* NbNiAl2 [No. 59]: N12 calculated band gap 0.00 eV